We ran LAK on r²SCAN geometries on an O atom (bonded to 1 In and 2 Zn; 2.68 Å from the defect) at an O vacancy holding two H (charge +2; as one H on metal and a hydroxyl; the missing O was bonded to 1 In and 3 Zn; nearest metals Zn at 1.9 Å, Zn at 1.9 Å, In at 2.4 Å, Zn at 2.5 Å and Zn at 3.0 Å) in indium zinc oxide (amorphous, 1 In per 3 Zn) (remark: such values missed their lab check; a learned potential made the glass) and found that its nuclear quadrupole coupling constant C_Q of ¹⁷O is 4.24 MHz. We ran r²SCAN on fcc Ir symmetric tilt Σ5 (210)/[001] GB with Co solute (A = 0.83 nm² per solute) (remark: this method missed its lab check) and found that its lowest segregation energy, referenced to a substitutional site in bulk Ir (negative values favour segregation) is -0.21 eV. We ran TASK on r²SCAN+rVV10 geometries on a shorted capacitor of polar (Pca21) ZrO2 (111) between Ti(0001) electrodes (6 cation planes thick, hcp Ti strained to fit the film, single domain, polarization counted from cubic fluorite) (remark: the same calculation in r2SCAN+rVV10 missed its lab check; the electrode is strained by up to 7.4%; an electrode reconstructed; an interface reacted; includes any change in the interface's bonding) and found that its change in electron Schottky barrier height on polarization reversal (P away from minus toward the electrode) is -0.10 eV. When polar orthorhombic (Pca21) Hf0.5Zr0.5O2 with La on 6.25% of the cation sites, Ti on 3.12% of the cation sites and compensating vacancies on 1.56% of the O sites (stress-free, one quasi-random Zr15Hf14La2TiO63 cell, uniform polarization reversal with oxygen crossing the cation planes, through Pbcm) is calculated with r²SCAN+rVV10, the volume per cation site (TS) is 33.29 Å^3 and the calculated Eg (at the transition state) is 3.51 eV. When Cl substituting for Si at the (211) twin boundary in C11b WSi2 (one solute atom per 0.85 nm²) is calculated with r²SCAN (remark: not checked against measurements), the segregation energy at the most stable site, relative to a substitutional site in bulk WSi2 (negative = favorable segregation) is -1.93 eV. When randomly distributed substitutional H on N sites in cubic HfN in Fm-3m, #225 (N-site fraction 6%, overall site fraction 2.9/100) is calculated with r²SCAN on PBEsol geometries, the rough proportion of the projected density of states (PDOS) at the Fermi energy due to hafnium is 83 %, the rough proportion of the projected density of states (PDOS) at the Fermi energy due to nitrogen is 16 % and the rough proportion of the projected density of states (PDOS) at the Fermi energy due to hydrogen is 0.0 %. We ran RPBE//rev-vdW-DF2 on the elementary step BCl3* + * → BCl2* + Cl* on Mo(110) and found that its activation energy from the adsorbed reactant is 0.10 eV and its transition-state energy referenced to the vapour-phase reactant is -0.86 eV. We ran transition-state theory on optB88-vdW//r²SCAN+rVV10 on tetrakis(dimethylamido)hafnium adsorbed on a full inhibitor layer of hexafluoroacetylacetone (enol) (bound by Hhfac → C5HO2F6* + ½ H2; 2.0 per nm²) on bare W(110) slab (1.48 nm² of surface per supercell) (remark: not checked against measurements; with estimated vibrations) and found that its Arrhenius E_des for intact molecular desorption at 250 °C is 1.08 eV, its decadic logarithm of the molecular desorption rate constant in s⁻¹ at 150 °C is 6.3, its decadic logarithm of the molecular desorption rate constant in s⁻¹ at 250 °C is 8.7 and its decadic logarithm of the molecular desorption rate constant in s⁻¹ at 350 °C is 10.4.